Task: estimate the r2SCAN+rVV10 result for In2(BF4)F (Cm).
Answer: electric field gradient Vzz at In -39.1 ×10²¹ V/m², In quadrupolar asymmetry parameter ηQ 0.60, In quadrupolar coupling constant CQ (absolute value) 729 MHz, frequency of the uppermost In NQR line 118 MHz, electric field gradient Vzz at B 0.40 ×10²¹ V/m² and B quadrupolar asymmetry parameter ηQ 0.51

Task: estimate the DFT-r2SCAN result for NiPdTe3 (Pm).
Answer: Pd quadrupolar coupling constant CQ (absolute value) 19.9 MHz and frequency of the uppermost Pd NQR line 5.58 MHz

Q: What does DFT-r2SCAN give for VW5Mo6 (Immm)?
A: The lightness in the CIE L*a*b* color space is 79, the a* value is 2, the b* coordinate in CIELAB colour space is 0.00 and the metric chroma C*ab is 2.

Task: estimate the r2SCAN+rVV10 result for Cs3HTe (Pm-3m).
Answer: number of electrons in occupied 5p states per Te atom 5.3 and DOS-weighted average of E − E_VBM over occupied Te 5p states -0.44 eV

Task: estimate the r2SCAN+U shifted to the HSE06 gap result for Y2CoRhO6 (P21/c).
Answer: refractive index extrapolated to infinite wavelength 2.45, high-frequency dielectric constant ε∞ 6.00, optical constant n at 589 nm 2.62, long-wavelength birefringence 0.085, optical birefringence at 589 nm 0.118 and photon energy at which the direct absorption coefficient reaches 1 μm⁻¹ 2.84 eV

Q: What does DFT-HSE06 give for LiZn2ReN4 (Pmn21)?
A: The computed Eg^dir is 3.37 eV, the computed E_gap with SO coupling is 2.97 eV and the computed min. direct gap (incl. SOC) is 3.35 eV.

Task: estimate the DFT-HSE06 result for Cs2NaVS4 (P21/m).
Answer: computed Eg^dir 2.70 eV and computed E_gap with SO coupling 2.64 eV

Q: What does DFT-r2SCAN give for La8CoSn2 (C2/m)?
A: The avg. Bader vol. (La) is 29.2 Å3, the avg. Bader vol. (Co) is 25.4 Å3 and the avg. Bader vol. (Sn) is 41.0 Å3.

Q: What does DFT-r2SCAN give for LaNi2Sn2 (P4/nmm)?
A: The number of electrons in occupied 5s states per Sn atom is 1.4, the centre of gravity of the occupied Sn 5s states with respect to the Fermi energy is -7.70 eV, the number of electrons in occupied 5p states per Sn atom is 2.9 and the centre of gravity of the occupied Sn 5p states with respect to the Fermi energy is -2.87 eV.

Q: What does DFT-r2SCAN give for NbVMo3 (Cmcm)?
A: The maximum ρλ over the transport axes is 9.89 ×10⁻¹⁶ Ω m².

Task: estimate the r2SCAN+rVV10 result for Ba2AgPuS5 (Cmc21).
Answer: DOS at the Fermi level (SOC included) 0.55 per eV per atom

Q: What does DFT-r2SCAN give for Ba2Pd6SbAs (R-3m)?
A: The ε′(633 nm) is 3.4 and the ε2 at 633 nm is 16.